Calculated properties

According to r²SCAN+rVV10, a Ga atom (in CH5GaN; bonded to N and C, and to 2 N of the surface) of the adsorbed product of the step N-GaMe2* + NH3 → N-GaMe(NH2)* + CH4 (earlier: GaMe3 binds at N-H and loses Me as CH4) on GaN(10-10), with one NH2 on each top Ga and one H on each top N (coverage 1.01 per nm²) (remark: the product may have lower forms) has a bond length Ga-N of 1.92 Å, a bond length Ga-C of 1.98 Å, a shortest bond length Ga-N (to the surface) of 1.97 Å, a longest bond length Ga-N (to the surface) of 1.99 Å and a height above the adsorbate-free surface's top heavy atom of 0.2 Å.